Simulation summary

cobalt iridium antimonide Co2IrSb6 in P-31m / r2SCAN / EFG tensor eigenvalue Vzz for Co: 2.12 ×10²¹ V/m² / cobalt electric field gradient (EFG) asymmetry parameter: 0.00 / magnitude of e²qQ/h at the Co site: 21.5 MHz / max. NQR freq. (Co): 4.61 MHz / EFG tensor eigenvalue Vzz for Sb: 28.4 ×10²¹ V/m² / antimony electric field gradient (EFG) asymmetry parameter: 0.26
Rh-Pd-Cu compound RhPd3Cu12 in P4/mmm / r2SCAN / EFG tensor eigenvalue Vzz for Rh: -2.24 ×10²¹ V/m² / rhodium electric field gradient (EFG) asymmetry parameter: 0.00
RbLa(CO3)2 in C2/c / r2SCAN / EFG tensor eigenvalue Vzz for Rb: -1.86 ×10²¹ V/m² / rubidium electric field gradient (EFG) asymmetry parameter: 0.78 / magnitude of e²qQ/h at the Rb site: 6.00 MHz / max. NQR freq. (Rb): 3.29 MHz / EFG tensor eigenvalue Vzz for La: -6.04 ×10²¹ V/m² / lanthanum electric field gradient (EFG) asymmetry parameter: 0.80
Ru-Rh-Al compound RuRhAl2 in P4/mmm / r2SCAN / EFG tensor eigenvalue Vzz for Ru: -5.85 ×10²¹ V/m² / ruthenium electric field gradient (EFG) asymmetry parameter: 0.00 / magnitude of e²qQ/h at the Ru site: 65.1 MHz / max. NQR freq. (Ru): 19.5 MHz / EFG tensor eigenvalue Vzz for Rh: 5.32 ×10²¹ V/m² / rhodium electric field gradient (EFG) asymmetry parameter: 0.00